Calculated properties

Calculations on the reaction HCOOH* → COOH* + H* on Ru(0001) precovered with 1.9 chd per nm² (1.59 nm² cell, chd: 1,3-cyclohexadiene) with harmonic transition-state theory on RPBE//rev-vdW-DF2 yield a 200 °C forward rate constant, log10(k/s⁻¹) of 8.4, a 300 °C forward rate constant, log10(k/s⁻¹) of 9.1, a 400 °C forward rate constant, log10(k/s⁻¹) of 9.6 and a log10(k_rev/s⁻¹) at 300 °C, per site at unit coverages of 2.8.
With harmonic transition-state theory on r2SCAN+rVV10//rev-vdW-DF2, we obtain for BF2* dissociation to BF* + F* at the (100) surface of rhodium (remark: the same calculation in rev-vdW-DF2 missed its lab check on barriers) a 200 °C forward rate constant, log10(k/s⁻¹) of 5.3, a 300 °C forward rate constant, log10(k/s⁻¹) of 6.5, a 400 °C forward rate constant, log10(k/s⁻¹) of 7.4 and a log10(k_rev/s⁻¹) at 300 °C, per site at unit coverages of 6.7.
Calculations on CH3CH2OH* → CH3CH2O* + H* on Mo(110) precovered with 2.7 CH2CHCH2/nm² (A = 1.12 nm²) with harmonic transition-state theory on optB88-vdW//rev-vdW-DF2 (remark: the same calculation in rev-vdW-DF2 missed its lab check on clean surfaces' barriers) yield a 200 °C forward rate constant, log10(k/s⁻¹) of 11.9, a 300 °C forward rate constant, log10(k/s⁻¹) of 12.1, a 400 °C forward rate constant, log10(k/s⁻¹) of 12.2 and a log10(k_rev/s⁻¹) at 300 °C, per site at unit coverages of -2.1.
With harmonic transition-state theory on optB88-vdW//rev-vdW-DF2, we obtain for CH2CHCHCH2* dissociation to CH2CHCHCH* + H* at the (100) surface of iridium (remark: the same calculation in rev-vdW-DF2 missed its lab check on barriers) a 200 °C forward rate constant, log10(k/s⁻¹) of 8.8, a 300 °C forward rate constant, log10(k/s⁻¹) of 9.5, a 400 °C forward rate constant, log10(k/s⁻¹) of 10.0, a log10(k_rev/s⁻¹) at 300 °C, per site at unit coverages of 6.9 and a log10 of the fraction of gas-phase collisions with the surface that lead to reaction at 300 °C of 0.0.